When a neutral vacant hafnium site in a sheet of HfZrSe$_{4}$ (36-atom supercell, elemental reference states) is calculated with SevenNet-l3i5 (machine-learned potential), the defect formation energy is 6.7 eV.
When a neutral nitrogen-on-carbon antisite defect (site 1 of 2) in rhombohedral Ti$_{4}$C$_{3}$N [#166] (32-atom supercell, elemental reference states) is calculated with SevenNet-0 (machine-learned potential), the defect formation energy is -1.8 eV.
When a neutral copper interstitial in orthorhombic Al$_{3}$NP$_{2}$ [#21] (24-atom supercell, elemental reference states) is calculated with PET-OMAD-S (machine-learned potential), the defect formation energy is 0.5 eV.
When a neutral vacant nickel site in B20 NiSi (32-atom supercell, Ni-rich conditions) is calculated with PBE (remark: doubtful: it includes the strain energy of another functional's geometry), the defect formation energy is 0.9 eV.
When a neutral vacant copper site (12-fold site) in cuprostibite (Cu$_{2}$Sb) (24-atom supercell, Sb-rich conditions) is calculated with WC (remark: doubtful: it includes the strain energy of another functional's geometry), the defect formation energy is 0.7 eV.
We ran PBEsol on a neutral vacant carbon site in orthorhombic W$_{2}$C [#60] (24-atom supercell, W-rich conditions) and found that its defect formation energy is 0.4 eV.
We ran PET-OMAD-S (machine-learned potential) on a neutral hafnium-on-titanium antisite defect in orthorhombic HfTiSi$_{4}$ [#38] (30-atom supercell, elemental reference states) and found that its defect formation energy is 0.2 eV.
When a neutral Bi vacancy in demicheleite-(I) (BiSI) [Pnma] (24-atom cell, from the pure elements) is calculated with PET-OMat-S (machine-learned potential) (remark: doubtful: it relaxed to a cell whose proportions differ from the given one's by over 8%), the defect formation energy is 2.6 eV.
When a neutral Al-on-As antisite (next to 3 Al and 1 Ga) in Ga2AlPAs2 [P3m1] (24-atom cell, from the pure elements) is calculated with r2SCAN (remark: doubtful: it includes the strain energy of another functional's geometry), the defect formation energy is 3.4 eV.
We ran SevenNet-l3i5 (machine-learned potential) on a neutral vacant selenium site in pyrite-type CdSe$_{2}$ (24-atom supercell, Se-rich conditions) and found that its defect formation energy is 0.6 eV.
We ran r2SCAN on a neutral vacant nitrogen site (next to 2 Hf, 3 Ti and 1 Zr) in tetragonal HfZrTi$_{2}$N$_{4}$ [#119] (32-atom supercell, elemental reference states) (remark: doubtful: it includes the strain energy of another functional's geometry) and found that its defect formation energy is 3.5 eV.
We ran LDA on a neutral germanium-on-carbon antisite defect in trigonal Ge$_{5}$Si$_{2}$C [#156] ((0001) biaxial strain ε = -0.5% (indexed on the ordered crystal's axes), 32 atoms per cell, elemental reference states) and found that its defect formation energy is -2.3 eV.